Calculated properties

TaMo2 (space group Fd-3m)
functional: MACE-MPA-0 (machine-learned potential)
longitudinal sound speed in the polycrystalline material: 4.986 km/s
isotropic aggregate V_S: 2.232 km/s
Debye temperature derived from elastic moduli: 293.3 K

NbTe (space group P63/mmc)
functional: GGA-PBEsol
near-Fermi-level density of states (DOS, window half-width ≈ 0.2 eV): 0.723 states/eV per atom
average electron speed at the Fermi level: 4.543 10⁵ m/s
modulus of rigidity (Hill average): 68.50 GPa
Young's modulus (Voigt–Reuss–Hill average): 174.8 GPa
elastic constant C11: 168.7 GPa
elastic constant C12: 80.64 GPa

FeO2Br (space group C2/m), on the lattice of FeO2I
functional: GGA-PBEsol
largest local magnetic moment (spin contribution): 3.696 μ_B

Sr2ScFe3O9 (space group P-3m1)
functional: r²SCAN
calculated density: 5.375 g/cc
mean nearest-neighbour (NN) spacing: 2.043 angstrom
lattice parameter a: 5.394 angstrom
cell parameter along the c axis: 6.518 angstrom
average Sc-site bond length (12 nearest neighbors): 2.630 angstrom